DFT results

* hydroxylated wurtzite ZnO(0001), with 5.6 bridging OH per nm², C atom (in CH3; bonded to 3 H, and to Zn of the surface) of reacted AlMe3 (split into C2H6Al (on O) and CH3 (on Zn)), coverage 0.92 per nm²: PBEsol ΔSCF on r2SCAN+rVV10 geometries (remark: not checked against measurements; the slab has an unscreened polarization field; other products may be lower) C 1s core-level shift with respect to C bound to 3 H and Al in gaseous TMA -2.98 eV
* amorphous SiO2 with 4.1 OH/nm², band of the N-C stretch of CH2 bonded to C and N (mixed with the rock of CH3 bonded to C; C-C stretch of CH3 bonded to C; the lower in wavenumber of 2 such; one mode per cell) at the reacting site before the step (O)2Hf(NEtMe)2* + H2O → (O)2Hf(NEtMe)(OH)* + HNEtMe (earlier: Hf(NEtMe)4 binds at O-H and loses NEtMe as HNEtMe, then the grafted group loses NEtMe as HNEtMe to another O-H), in-plane cell area of 1.5 nm²: DFT-PBEsol (remark: such values missed their lab check in r2SCAN+rVV10; one small patch, and a learned potential made the glass) harmonic vibrational wavenumber ν̃ 866 cm^-1
* gaseous Ni(OH)(hfac)⁻, doublet, anion of: (hexafluoroacetylacetonato)(hydroxo)nickel: ωB97M-V//ωB97X-D3(BJ) E_el(quartet) − E_el(doublet) 0.15 eV
* initially bare InP(110), after adsorbing 10.9 Cl per nm², 1.47 nm² cell: r2SCAN+rVV10 (remark: a rebuilt layer, which a real surface needn't reach; this method missed its lab check on level shifts) VBM of the upper half of the slab vs. vacuum -6.97 eV, LUMO energy of the top half of the slab with respect to the vacuum level -5.29 eV
* TaN (P-62m, #189), cleavage fracture on (11-20) planes, ε-phase, cut across an interplanar spacing of 1.58 Å, terminations N and Ta: r2SCAN+rVV10 on r2SCAN geometries (remark: not checked against measurements; r2SCAN probably overstates the clean faces' magnetism) rigid W_sep (both faces together, unrelaxed) 7.18 J/m², maximum traction under rigid separation (estimated at the r2SCAN peak-traction opening) 58.1 GPa
* aqueous-phase scission of the hafnium–oxygen bond in Hf(OH)3-OHf(OH)3 (a molecular model for HfO2) by H3PO4, 2 additional explicit water molecules, 1 M etchant, pathway in which the metal first binds the incoming group: LC-ωPBE-D3(BJ)/SMD//B3LYP-D4 (remark: this method missed its lab check; includes the metal's uptake of water; the metal may hold too few waters; forms with a further bridge, which can be much lower, were left out) ΔG of the reactant complex vs. separated reactants (25 °C) -81.4 kJ/mol, ΔG of TS1 for Hf-O bond formation at 25 °C with respect to the separate reactants -66.3 kJ/mol, G(first intermediate) − G(separated reactants) at 25 °C (intermediate with the bond intact and a new non-water group on the metal) -80.7 kJ/mol, second-intermediate free energy referenced to the free reactants (bond not yet broken, entering group other than water bonded to the metal, 25 °C) -130.1 kJ/mol, G(TS3, H transfer) − G(isolated reactants) at 25 °C -118.5 kJ/mol, free-energy change from the separated reactants to the third intermediate at 25 °C (scissile bond intact, incoming non-water group coordinated to the metal) -134.4 kJ/mol
* B4C (Cm, #8), I_C, Wyckoff 2a site, 4-fold coordinated by B, mean neighbour distance 1.56 Å: DFT-r2SCAN (remark: this charge state isn't settled) r_min(I–B), charge state q = +2 2.03 angstrom, Δr(I) from the lattice site, q = +2 0.47 angstrom, r_min(I–B), charge state q = +1 2.03 angstrom, Δr(I) from the lattice site, q = +1 0.49 angstrom, r_min(I–B), charge state q = -2 2.06 angstrom, Δr(I) from the lattice site, q = -2 0.54 angstrom
* V_N–F pair near the Si3N4/Al0.25Ga0.75N heterointerface on the polar faces, interface 1: metal-face Al0.25Ga0.75N(0001)/Si3N4, 1.4 Å into Al0.25Ga0.75N: DFT-r2SCAN (remark: one site in one model; shallow levels aren't counted) stable charge state at the VBM of Al0.25Ga0.75N 2 e, most stable defect charge when the Fermi energy is at the bottom of the Al0.25Ga0.75N conduction band 0.00 e